Na4Be2SnSi6O18·2H2O (C2/c): theory against experiment

Density. Calculations give 2.94 g/cm³ with r2SCAN. In the lab it is 2.9 g/cm³ (sorensenite, single crystal) and 2.92 g/cm³ (sorensenite, from X-ray cell).